Calculations on Br6GePb2 (P-31m) with rev-vdW-DF2 yield a K_0 of 16 GPa.
With DFT-HSE06, we obtain for the neutral platinum vacancy (V_Pt) in CaO4Pt2 (P42/mmc) (28-atom cell, from the pure elements) (remark: doubtful: it includes the strain energy of another functional's geometry) a formation energy of 4.21 eV.
With DFT-PBEsol, we obtain for a selenium dopant on an iodine site (Se_I) in a sheet of CaI2 (1 in 24) an ionization energy of 6.49 eV.
Calculations on the neutral phosphorus vacancy (V_P) in BaP3Zn3 (Pm-3n) (28-atom cell, from the pure elements) with r2SCAN+SOC yield a formation energy of 1.66 eV.
Calculations on an arsenic dopant on an antimony site (As_Sb) in P2SbSr4 (I-42d) (1 in 4) with DFT-PBEsol yield a substitutional energy of -0.35 eV.
With mBEEF, we obtain for a nickel dopant on an iron site (Ni_Fe) (site 2 of 3) in Co3Fe2Ge (P-3m1) (1 in 12) (remark: doubtful: it includes the strain energy of another functional's geometry) a substitutional energy of 0.64 eV.
With DFT-r2SCAN, we obtain for Ba4HfO12Sn3 (R-3m) a mass density of 6.978 g/cc, a mean distance to the closest neighbouring atom of 2.210 Å, a cell parameter a of 5.935 Å, a c-axis lattice parameter of 29.87 Å and an average distance from Sn to its 6 nearest neighbors of 2.080 Å.
With DFT-r2SCAN, we obtain for a gold dopant on a silicon site (Au_Si) in alpha-cristobalite O2Si (6.25% Au) a mean distance between the dopant and its 4 nearest neighbours of 1.926 Å and a relative variation of the volume per atom of -0.214 %.
Calculations on a N6TaTi2Zr3(010) slab (C2/m) (4.7 Å film) with HISS yield a N(E) within ~0.2 eV of E_F of 0.420 states/eV per atom.
With BEEF-vdW, we obtain for BaGe3Pt (I4mm) a N(E) within ~0.2 eV of E_F of 0.363 states/eV per atom.
Calculations on Ge5Sn (Cmc21) with DFT (LDA) (remark: doubtful: it includes the strain energy of another functional's geometry) yield a formation energy of 0.04 eV/atom.
Calculations on a pseudo-scheelite CsIO4(001) slab (14.4 Å film) with WC (remark: doubtful: it includes the strain energy of another functional's geometry) yield a γ_surf of 0.11 J/m2.
Calculations on an AlMo(001) slab (Fd-3m) (9.3 Å film) with DFT-r2SCAN yield a mean distance to the closest neighbouring atom of 2.626 Å, a geometric slab thickness excluding atomic radii of 7.827 Å and a smallest interatomic separation of 2.594 Å.
Calculations on a cadmium dopant on a niobium site (Cd_Nb) in A15 Nb3Si (1 in 24) with DFT-r2SCAN yield a N(E) within ~0.4 eV of E_F of 0.810 states/eV per atom.
With r2SCAN+rVV10, we obtain for a freestanding sheet of BrCrSe a conduction band minimum below the vacuum level of 5.67 eV.
With DFT-r2SCAN, we obtain for a neutral zinc-on-gallium antisite defect (Zn_Ga) in GaVZn2 (P4/mmm) (32-atom cell, from the pure elements) a formation energy of 0.18 eV.
Calculations on a sheet of Hf3TiS3Se5 (Pm) (2 layers) with HSE06+D3(BJ) yield an ionization energy of 6.13 eV.
Calculations on a bromine dopant on a sulfur site (Br_S) (4-fold site) in S4V3 (P63/m) (1 in 16) with DFT-r2SCAN yield a substitutional energy of 0.75 eV.
Calculations on a freestanding sheet of AgBSe2 (P-1) (2 layers) with DFT (LDA) yield a conduction band minimum below the vacuum level of 4.34 eV.
With DFT-PBEsol, we obtain for a phosphorus dopant on a sulfur site (P_S) in Nb5S4 (I4/m) (1 in 12) a substitutional energy of 0.23 eV.
Calculations on an AsCa2I(11-20) slab (R-3m) (10.8 Å film) with TASK yield a calculated band gap E_g of 2.37 eV.
Calculations on a CuPt2(001) slab (Pnma) (8.1 Å film) with HISS+SOC (remark: doubtful: it includes the strain energy of another functional's geometry) yield a γ_surf of 1.73 J/m2.
Calculations on RuPSe (P21/c) with DFT (LDA) (remark: doubtful: it includes the strain energy of another functional's geometry) yield a formation energy of -0.54 eV/atom.
Calculations on a film with its surfaces parallel to the (101) planes of Ni4Sn2Sr (about 8 Å thick) with DFT-PBEsol yield a N(E) within ~0.2 eV of E_F of 0.763 states/eV per atom.
Calculations on the neutral phosphorus self-interstitial (P_i) in NbP2Ta (Pc) (32-atom cell) with DFT-r2SCAN yield a largest displacement of a host atom of 0.319 Å.
Calculations on a GdSe2Tl(11-20) slab (R-3m) (6.2 Å film) with DFT-r2SCAN yield a largest single-site spin moment (m_max) of 6.778 μB.
With MACE-MPA-0+D3(BJ) (machine-learned potential), we obtain for a Cu2O4ScY(11-20) slab (P-3m1) (5.0 Å film) a γ_surf of 1.30 J/m2.
Calculations on the (100) surface of LaCoAl (Pbcm) (16.7 Å film) with r2SCAN+rVV10 yield a work function of 2.34 eV.
With DFT-PBEsol, we obtain for a Ta4W5(10-10) slab (P-3m1) (3.9 Å film) a γ_surf of 3.52 J/m2.
With AM05, we obtain for a carbon dopant on a tin site (C_Sn) in Ge5Sn3 (P-43m) (16.7% C) a N(E) within ~0.4 eV of E_F of 0.214 states/eV per atom.
Calculations on a neutral Si vacancy (site 8 of 8) in SiGe (R3m) (48-atom cell, Si-rich) with DFT-PBEsol (remark: doubtful) yield a formation energy of 2.30 eV.
With BLYP, we obtain for a sheet of ZrTi3S4Se4 (remark: doubtful) a work function of 5.06 eV.